DFT results

HSE06-D3(BJ)//r2SCAN+rVV10 gives the reaction Si-H* + aniline → Si-NHPh* + H2 on Si₀.₅Ge₀.₅(100)-(2×1):H (1 H per dimer atom) (1.22 nm² surface unit cell) (remark: r2SCAN+rVV10 missed its lab check on barriers; one random arrangement of the alloy) an activation barrier (from the adsorbed state) of 1.65 eV and a transition-state energy (relative to the separated reactants) of 1.14 eV.

LAK on r2SCAN geometries gives an O atom (bonded to 2 In and 2 Zn; 3.22 Å from the defect) at an O vacancy (charge 0; the missing O was bonded to 2 In and 1 Zn; nearest metals Zn at 1.7 Å, In at 1.9 Å, In at 2.1 Å, In at 3.3 Å and Zn at 3.5 Å) in amorphous 2:1:3 indium-gallium-zinc oxide (remark: such values missed their lab check; a learned potential made the glass; it may ionize in a larger cell) a quadrupole coupling C_Q of ¹⁷O of -1.74 MHz.

PBE0-D3(BJ)//ωB97X-D3(BJ) predicts that the gas-phase dissociative ionization e⁻ + SMe → CH3⁺ + S + 2 e⁻ (parent molecule: methanethiyl radical) (remark: not checked against measurements) has a thermochemical threshold energy at 0 K of 13.16 eV.

RPBE//r2SCAN+rVV10 predicts that the reaction OH(surface) + 1/2 Cl2(g) → Cl(surface) + 1/2 O2(g) + 1/2 H2(g) on hydroxylated monoclinic HfO₂(001), with 7.6 bridging OH per nm², after replacing 5.7 OH per nm² by Cl (surface unit cell of 1.05 nm²) (remark: not checked against measurements) has a mean reaction energy (from zero up to this coverage) of 1.52 eV.

LAK + Boltzmann transport with a constant mean free path gives tetragonal Au2 Be1 [I4/mmm, #139] (r2SCAN-relaxed structure) (remark: not checked against measurements) a transverse orbital magnetoresistance Δρ/ρ (averaged over three axes, with field times mean free path at 100 T nm) of 1.4 %, a transverse orbital magnetoresistance Δρ/ρ (averaged over three axes, with field times mean free path at 1000 T nm) of 30 %, a longitudinal orbital magnetoresistance Δρ/ρ (averaged over three axes, with field times mean free path at 100 T nm) of 0.58 % and a longitudinal orbital magnetoresistance Δρ/ρ (averaged over three axes, with field times mean free path at 1000 T nm) of 9.2 %.

DFT (PBEsol) gives the solute Sn on the (111) surface of Cu [Fm-3m] (unreconstructed, with the A step (close-packed, with a square microfacet), on the vicinal (557) surface with terraces 12.4 Å wide, one Sn per 7.6 Å of step, with Sn as an adatom on the terrace, in an hcp hollow) a height above the unrelaxed terrace of 2.03 Å and a shortest Sn-Cu distance of 2.56 Å.

PBEsol + Boltzmann transport with a constant mean free path gives HfPtGa [P-62c] (r2SCAN structure) (remark: not checked against measurements) a transverse orbital magnetoresistance Δρ/ρ (averaged over three axes, with field times mean free path at 100 T nm) of 2.1 %, a transverse orbital magnetoresistance Δρ/ρ (averaged over three axes, with field times mean free path at 1000 T nm) of 65 %, a longitudinal orbital magnetoresistance Δρ/ρ (averaged over three axes, with field times mean free path at 100 T nm) of 0.95 % and a longitudinal orbital magnetoresistance Δρ/ρ (averaged over three axes, with field times mean free path at 1000 T nm) of 25 %.

rev-vdW-DF2 predicts that solid Zr(C9H19O4Si2)2(OSiMe3)2 (C9H19O4Si2 has SMILES C[Si](C)(C)OC(=O)C=C([O-])O[Si](C)(C)C) (molecular crystal, space group C2/c, 2 formula units per primitive cell) (remark: the volume may be wrong, to judge by measurements) has a density of 1.250 g/cm³, a lattice constant along the unique axis of 11.182 Å and a lowest optical phonon wavenumber at Γ of 21 cm-1.

harmonic transition-state theory on r2SCAN+rVV10//rev-vdW-DF2 gives the reaction MoHCp2* → MoCp2* + H* on Mo/N-terminated β-Mo2N(001) (remark: the same calculation in rev-vdW-DF2 missed its lab check on barriers) a log10 of the forward rate constant in s⁻¹ (200 °C) of 10.2, a log10 of the forward rate constant in s⁻¹ (300 °C) of 10.7, a log10 of the forward rate constant in s⁻¹ (400 °C) of 11.0 and a log10 of the backward rate constant in s⁻¹ (300 °C, per site at unit coverages) of 9.4.

ωB97M-V//ωB97X-D3(BJ) predicts that removal of one neutral fluorine atom from CF₃OCHF₂⁺ in vacuum to leave CF₃OCHF⁺ (parent molecule: difluoromethyl trifluoromethyl ether) (remark: not checked against measurements; the ion is at best metastable) has a dissociation energy at 0 K of 0.51 eV.

ωB97M-V//ωB97X-D3(BJ) gives gaseous Hf(OH) (name: hydroxohafnium) (remark: not checked against measurements; spin-contaminated) a vertical ionization energy of 6.54 eV and an adiabatic ionization energy of 6.42 eV.

r2SCAN meta-GGA gives an In atom (bonded to 5 O; 2.33 Å from the defect) at interstitial H (charge -1; as a hydroxyl; nearest metals In at 2.3 Å, In at 2.5 Å, Zn at 2.5 Å, In at 2.6 Å and In at 2.8 Å) in amorphous In-Ga-Zn oxide (In:Ga:Zn = 4:2:3) (remark: such values missed their lab check, which had only other elements; a learned potential made the glass; metals trap two of the electrons, and in HSE06 such forms are almost never as stable as charge +1; the sign means little, as η is near 1) a quadrupole coupling C_Q of ¹¹⁵In of 240 MHz and a field-gradient asymmetry η of 0.96.